{"compound": "low-density non-crystalline InGaZnO₄ (mass density 4.75 g/cm³)", "system": "Zn atom (bonded to 3 O; 2.56 Å from the defect) at an O vacancy (charge +2; the missing O was bonded to 2 In and 1 Zn; nearest metals In at 2.5 Å, Zn at 2.6 Å, In at 2.7 Å, Ga at 3.3 Å and Ga at 3.6 Å)", "method": "LAK on r2SCAN geometries", "remark": "such values missed their lab check; a learned potential made the glass; the structure isn't a minimum in HSE06; includes a lasting rearrangement of the glass", "⁶⁷Zn quadrupolar coupling constant C_Q [MHz]": -51.6}